Simulation summary

| Formula | Symmetry | Case | Method | Remark | Result |
|---|---|---|---|---|---|
| RhTeS₂ | R-3m | (11-20) face, film 8.8 angstroms in thickness | GAM | doubtful: it includes the strain energy of another functional's geometry | surface energy per unit area 0.4 J m⁻² |
| PtCaBa | P4/nmm | - | MACE-MPA-0 (machine-learned potential) | - | VRH shear modulus G 11.08 GPa; Hill-averaged Young's modulus 29.96 GPa; c11 52.38 GPa; c12 19.80 GPa; c13 31.49 GPa; c33 34.95 GPa |